Computed values

| formula | symmetry | case | functional | remark | result |
|---|---|---|---|---|---|
| the gas-phase ligand exchange BBr3 + TiCl4 → BBr2Cl + TiBrCl3 | - | - | CCSD(T)//ωB97X-D3(BJ) | not checked against measurements; its basis overbinds saddles with such heavy atoms, so the barrier is probably too low | transition-state enthalpy at 298 K (relative to the separated reactants, singlet path, step 1 of 2) 33.5 kJ/mol |
| reaction Si3H8* → SiH3SiH2* + SiH3* on Si-terminated PtSi(011) (axes b < a < c) precovered with 3.8 CH3 per nm² | - | 1.58 nm² surface supercell | optB88-vdW//rev-vdW-DF2 | the same calculation in rev-vdW-DF2 missed its lab check on clean surfaces' barriers | activation barrier from the adsorbed reactant 0.69 eV; reverse activation barrier from the separately adsorbed products 2.10 eV; energy of the transition state relative to the gas-phase reactant 0.01 eV; energy of the transition state less that on the clean surface, both relative to the gas -0.08 eV |
| fluorinated rutile SnO2(110) (9.3 F/nm²) | - | reaction Sn* + 4 F* + 2 NH3(g) → Sn vacancy + SnF2(NH2)2(g) + 2 HF(g) at a top Sn atom (originally bonded to 5 O and 1 F), surface unit cell of 1.29 nm² | r²SCAN+rVV10 | this method missed its lab check on which materials etch; sensitive to the slab's thickness | overall reaction energy per atom removed 6.76 eV |
| vacancy-compensated Tb-doped Pca2₁ HfO2, Tb on 6.25% of cation sites and vacancies on 1.56% of O sites | - | zero external stress, one Hf30Tb2O63 SQS supercell, one domain, index 1 for the long axis and 3 for the polar axis, pointing along P relative to fluorite | HSE06 | not checked against measurements | piezoelectric constant e33 -1.25 C/m²; piezoelectric constant e31 -1.67 C/m²; piezoelectric constant e32 -1.37 C/m²; piezoelectric constant e15 -0.28 C/m²; piezoelectric constant e24 0.51 C/m² |
| amorphous In-Ga oxide (In:Ga = 1:5) | - | O atom (bonded to 3 Ga; 3.36 Å from the defect) at interstitial H (charge +1; as a hydroxyl; nearest metals Ga at 2.3 Å, Ga at 2.6 Å, Ga at 2.8 Å, Ga at 2.8 Å and Ga at 2.8 Å) | r2SCAN | not checked against measurements; a learned potential made the glass; without the cell's charged background, about 0.2 eV higher per unit of positive charge; with the core hole its sign may differ | initial-state O 1s binding-energy shift (relative to its element's mean in the defect-free film) 0.19 eV; initial-state O 1s binding-energy shift (relative to the same atom without the defect) -0.03 eV |
| inward diffusion of O at the Mo/Si-terminated tetragonal MoSi2(110) surface | - | the most weakly bound atom of an adsorbed layer of 5.6 O atoms/nm² (3 per cell), with the others left on the surface, from its most stable site up to 2.15 Å deep to that 2.15 to 4.3 Å deep | BEEF-vdW on rescaled rev-vdW-DF2 geometries | not checked against measurements; metastable, as a structure with another adatom moved lies lower | overall barrier (without zero-point energy) 2.90 eV |
| GaN | - | Cr on the Ga site (Cr_Ga), charge -1, spin 2, about C3v symmetry, nucleus: Ga with 4 N at 1.89 to 1.96 Å, 3.2 Å from the atom with the most spin, mean of 6 alike | PBEsol on HSE06 geometries | the isotropic part lacks core polarization | isotropic ⁶⁹Ga hyperfine coupling a 21.7 MHz; axial ⁶⁹Ga hyperfine coupling b (A∥ = a + 2b) -0.79 MHz |
| hydroxylated TiO2 (anatase) (001), 4.7 terminal OH/nm^2 | - | reaction O-H* + SiH(NMe2)3 → O-SiH(NMe2)2* + HNMe2 (first ligand exchange), surface cell area 1.28 nm² | HSE06-D3(BJ)//r²SCAN+rVV10 | r2SCAN+rVV10 missed its lab check on barriers; a barrierless path may exist; a higher saddle may lie on the way; a lower path may exist; the saddle covers only a later part of the step | activation barrier (from the start of the path) 0.41 eV; transition-state energy (relative to the separated reactants) -0.78 eV |
| MoCl4/Si2H6 thermal ALD process for Mo on Mo(111) | - | doses: 10 Pa for 2 s then 100 Pa for 10 s, with 5 s purges | a mean-field microkinetic model on RPBE//rev-vdW-DF2 (worse than guessing on published processes) | this model missed its lab check; some by-products' volatility is assumed; self-limited growth | net Mo growth per cycle (400 °C) 14 atoms/nm² |
| breaking of the Si-O bond by H2O attack on Si(CH3)(OH)2-OSiH3 (a molecular model of low-k organosilicate) in aqueous media | - | in neat water with 4 additional explicit waters, associative route | LC-ωPBE-D3(BJ)/SMD//B3LYP-D4 | this method missed its lab check; the change with temperature is unreliable | log10 of the Eyring rate per bond in s⁻¹ (80 °C, in pure water) -3.8; log10 of the Eyring rate per bond in s⁻¹ (160 °C, in pure water) -2.6 |
| W(NtBu)2(NMe2)2 adsorbed on hydroxylated wurtzite ZnO(0001), with 5.6 bridging OH per nm² | - | coverage 0.69 per nm², intact | HSE06-D3//r²SCAN+rVV10 | not checked against measurements; the slab has an unscreened polarization field; a bond of the surface opens | adsorption energy (negative if bound) -2.63 eV |
| the reaction N2O* → N2* + O* on Ru(0001) precovered with 1.3 dmbd per nm² | - | 1.59 nm² cell, dmbd: 2,3-dimethylbutadiene | harmonic transition-state theory on rev-vdW-DF2 | this method missed its lab check on clean surfaces' barriers | log10 of the forward rate constant in s⁻¹ (200 °C) 11.7; log10 of the forward rate constant in s⁻¹ (300 °C) 12.0; log10 of the forward rate constant in s⁻¹ (400 °C) 12.2; log10 of the backward rate constant in s⁻¹ (300 °C, per site at unit coverages) -13.5; log10 of the reaction probability per collision from the gas (300 °C, if the layer doesn't block it) 0.0 |
| Si–O bond cleavage in the silicon oxynitride cluster model Si(OSiH3)2(NH2)-OSiH3 by OH⁻ in aqueous solution | - | associative attack at 1 molar etchant, with 3 more water molecules included explicitly | r²SCAN-D4/SMD//B3LYP-D4 | this method missed its lab check; probably overstates the barrier, as another protonated group would leave first | Gibbs energy barrier at 25 °C (largest rise from the reactants or any minimum reached first, even off the path) 43.8 kJ/mol |
| amorphous In-Ga-Zn oxide (In:Ga:Zn = 2:3:1) | - | In atom (bonded to 6 O; 2.34 Å from the defect) at interstitial H (charge -1; as a hydroxyl; nearest metals In at 2.3 Å, Ga at 2.5 Å, Ga at 2.6 Å, Ga at 2.7 Å and Zn at 3.0 Å) | HSE06 on r²SCAN geometries | such values missed their lab check, which had only other elements; a learned potential made the glass; metals trap two of the electrons, and in HSE06 such forms are almost never as stable as charge +1; includes a lasting rearrangement of the glass | quadrupole coupling C_Q of ¹¹⁵In 120 MHz |
| monoclinic ZrO2 | P21/c | F on O's site next to Y on Zr's site, in its lowest form at each charge | DD-r²SCAN | not checked against measurements | lowest principal value of the elastic dipole (positive if it expands the crystal) (charge 0) 4.8 eV; middle principal value of the elastic dipole (positive if it expands the crystal) (charge 0) 7.9 eV; highest principal value of the elastic dipole (positive if it expands the crystal) (charge 0) 11.6 eV |
| single Nb atom adsorbed on a suspended 2H-WS2 monolayer | - | - | rev-vdW-DF2 | the same atoms are lower as another defect; such values missed their lab check | transition level above valence band (+1/0) 0.70 eV; transition level below conduction band (+1/0) 1.16 eV; transition level relative to the vacuum level (+1/0) -5.23 eV; transition level above valence band (0/-1) 2.06 eV; transition level below conduction band (0/-1) -0.19 eV; transition level relative to the vacuum level (0/-1) -3.87 eV |
| third transition state in the aqueous cleavage of the Ge-O bond of GeF3-OSi(OH)3 (a cluster model of a silicate of Ge) by HCl | - | 3 further explicit waters, etchant at 1 mol/L, its parts already together, associative path; at this point: H transfer | B3LYP-D4/C-PCM | - | Ge-O distance (bond to the leaving group) 1.958 Å; magnitude of the imaginary frequency 397 cm-1 |
| TS1 for Si–O cleavage by H3PO4 in the SiO2 cluster model Si(OH)2F-OSi(OH)3 in aqueous solution | - | 2 further explicit waters, etchant at 1 mol/L, associative path; at this point: Si-O forms | B3LYP-D4/C-PCM | - | Si-O distance (bond to the leaving group) 1.630 Å; magnitude of the imaginary frequency 112 cm-1; Si-O distance (forming bond) 2.184 Å; angle between the forming bond and the bond to the leaving group 85 degrees |
| first-order saddle point on the gas-phase protolysis pathway from RuO(OH)2F2 + H2O to RuO(OH)3F + HF | - | S = 0 pathway | ωB97X-D3(BJ) | - | H-F distance (forming bond) 1.22 Å; H-F Mayer bond order (forming bond) 0.41 |
| amorphous In-Ga oxide (In:Ga = 3:1) | - | In atom (with a share of the trapped electrons; neighbours O at 2.18, 2.22, 2.24 and 2.26 Å; nearest metal In at 2.94 Å; 1.61 Å from the defect) at an O vacancy (charge 0; the missing O was bonded to 3 In; nearest metals In at 1.6 Å, In at 1.8 Å, In at 2.3 Å, Ga at 3.6 Å and In at 3.8 Å) | r2SCAN | not checked against measurements; a learned potential made the glass; with the core hole its sign may differ | initial-state In 1s binding-energy shift (relative to its element's mean in the defect-free film) 0.44 eV; initial-state In 1s binding-energy shift (relative to the same atom without the defect) 0.58 eV |
| Al2Pt | No. 225 | Ge on the Pt site (Ge_Pt), rich limits from the elemental reference phases or the onset of spontaneous vacancy formation, neglecting secondary compound phases | r2SCAN | not checked against measurements | solution energy (Pt-rich, Ge from bulk Ge) 2.06 eV; solution energy (Al-rich, Ge from bulk Ge) -0.84 eV |
| H3PO4/H3O⁺ etching step on Si(OH)2-O in the Si(OH)2O(SiH2O)3 ring model of SiO2, cleaving its Si-O bond in water | - | 3 additional explicit water molecules, 1 M preassociated etchant, alternative associative pathway, not the lowest path found | r²SCAN-D4/SMD//B3LYP-D4 | this method missed its lab check | Gibbs energy barrier at 25 °C (largest rise from the reactants or any minimum reached first) 74.1 kJ/mol |
| siloxane-bridged (0001) face of α-quartz SiO2, starting bare, with an added HCl loading of 3.5 per nm² | - | recoil ejection of H from the surface, outermost H atom with 1 H-O bond to the surface, recoil along the outward surface normal, 1.44 nm² cell, 0 K | r2SCAN | - | length of its H-O bond to the surface (before the kick) 0.96 Å; Bader charge of the kicked H (before the kick) 0.68 e; mean Bader charge of the O bonded to it (before the kick) -1.47 e |
| amorphous 3:1:2 indium-gallium-zinc oxide | - | O atom (bonded to 3 In and 1 Zn; 2.97 Å from the defect) at an O vacancy (charge 0; the missing O was bonded to 3 In; nearest metals In at 1.9 Å, In at 1.9 Å, In at 2.3 Å, Zn at 3.5 Å and Zn at 3.5 Å) | LAK on r²SCAN geometries | such values missed their lab check; a learned potential made the glass | quadrupole coupling C_Q of ¹⁷O -2.45 MHz |
| otherwise unpassivated GaP(110) surface | - | reaction AsHC(CH3)3* → AsH* + H* + CH2C(CH3)2(g) (β-hydride elimination; the group's β H atom goes to a surface P atom that is bonded to its site) at two bonded surface atoms (Ga-AsHC(CH3)3 and P-H), surface cell area 1.25 nm² | r²SCAN+rVV10 | - | zero-point correction to the activation barrier -0.24 eV; zero-point correction to the reaction energy (to the separated products) -0.19 eV |
| p(2×2)-reconstructed Si(100) (initially bare, buckled dimers) after an uptake of 13.5 F atoms nm⁻² | - | one impact of a neutral 75 eV Ar atom, perpendicular incidence, impact site 0.1 Å from the centre of the largest hollow among the top atoms, path missing F (0.5 Å below the top) by 1.44 Å and Si (3.5 Å below the top) by 0.89 Å, slab temperature 0 K | r2SCAN | not checked against measurements; the slab is thin for this impact; one trajectory, not a mean | lasting energy change (of the relaxed slab holding the Ar and whatever left it, at rest, over the untouched slab and the free projectile) 10.76 eV |
| a-GaZnO (Ga:Zn = 5:1) | - | O atom (bonded to 3 Ga; 2.99 Å from the defect) at an O vacancy holding one H (charge -1; as H on metal; the missing O was bonded to 3 Ga; nearest metals Ga at 1.5 Å, Ga at 1.5 Å, Ga at 1.8 Å, Ga at 3.3 Å and Ga at 3.5 Å) | LAK on r²SCAN geometries | such values missed their lab check; a learned potential made the glass; metals trap two of the electrons | quadrupole coupling C_Q of ¹⁷O 3.28 MHz |
| anatase TiO2 with 1 La for Ti and 1 P for Ti in 16 formula units | - | lowest arrangement found, stress-free, space group P1 | r²SCAN+rVV10 | not checked against measurements | shortest lattice constant 3.738 Å; middle lattice constant 3.868 Å; longest lattice constant 9.800 Å; volume per formula unit 35.43 Å³; largest displacement from an ideal site 0.75 Å |
| H3PO4-assisted hydrolysis of the Si-O bond in the Si(OH)3-OSi(CH3)3 cluster model of a silylated oxide or low-k film, in aqueous solution | - | extra explicit waters: 3, etchant: 1 M, mechanism: associative, path: alternative to the lowest found | PBE0-D3(BJ)/SMD//B3LYP-D4 | this method missed its lab check; a structure keeps a stray imaginary mode; the vibrations don't confirm a saddle | Gibbs energy barrier at 25 °C (largest rise from the reactants or any minimum reached first) 84.1 kJ/mol |
| a parallel bilayer of GaSe in AbbA BccB stacking | - | under a vertical pressure of 8 GPa, sites lettered from the bottom, anions in capitals | rev-vdW-DF2 with spin-orbit coupling | not checked against measurements | valence band maximum relative to the vacuum above (at 0.18 of the way from Γ to K) -5.294 eV; share of the valence band maximum on layer 1 from the bottom 49 %; share of the valence band maximum on layer 2 from the bottom 51 %; conduction band minimum relative to the vacuum above (at Γ) -4.331 eV; share of the conduction band minimum on layer 1 from the bottom 46 %; share of the conduction band minimum on layer 2 from the bottom 54 % |
| aluminum on the silicon site near the interface of SiO2 on polar-face Al0.25Ga0.75N | - | N-face (000-1) Al0.25Ga0.75N/a-SiO2 interface 2, site 3.8 Å into the SiO2, bonded to 4 O | HSE06 | one site in one model; shallow levels aren't counted | stable charge with the Fermi level at the VBM of Al0.25Ga0.75N 0.00 e; stable charge with the Fermi level at the CBM of Al0.25Ga0.75N -1 e |
| O-doped 3C-SiC (F-43m) with 3.12% of the C sites substituted (1.5×10²¹ cm⁻³) | - | ordered doping, neutral 3m-symmetry centers, lattice parameters constrained to undoped r2SCAN values, excluding spin-orbit coupling | TASK on r²SCAN geometries | not checked against measurements; another form is close in energy, and other methods may prefer it | shift on doping of the lowest level into which the conduction band edge splits -0.649 eV; spectral weight of the lowest level into which the conduction band edge splits 30 %; shift on doping of the second-lowest level into which the conduction band edge splits 0.043 eV; spectral weight of the second-lowest level into which the conduction band edge splits 66 % |